DFT results

Crystal & System & Method & Remark & Result \\
\hline
reconstructed, initially unterminated m-HfO2(001) with 2 Br substituting for each O (0.9 per nm²) & recoil ejection of Br from the surface, kick along the outward normal to the Br atom, which has 3 Br-Hf bonds to the surface and lies 0.69 Å below the highest atom, 1.06 nm² cell at 0 K, one trajectory after a recoil of 6.328 eV & r²SCAN molecular dynamics & - & local magnetic moment in the atomic spheres of the Br at 136.81 fs 0.32 μ_B \\
initially bare Cu(110), then modified (added Br: 8.4 per nm²) & recoil ejection of Br from the surface, kick along the outward normal to the Br atom, which has 2 Br-Cu bonds to the surface and is outermost, 0.72 nm² cell at 0 K, one trajectory after a recoil of 3.423 eV & r²SCAN molecular dynamics & may be off, as the trajectory didn't conserve energy well & local magnetic moment in the atomic spheres of the Br at 21.04 fs 0.00 μ_B; local magnetic moment in the atomic spheres of the Br at 38.76 fs 0.00 μ_B; local magnetic moment in the atomic spheres of the Br at 63.13 fs 0.00 μ_B; local magnetic moment in the atomic spheres of the Br at 86.88 fs 0.00 μ_B; local magnetic moment in the atomic spheres of the Br at 120.6 fs 0.00 μ_B; local magnetic moment in the atomic spheres of the Br at 156.47 fs 0.32 μ_B \\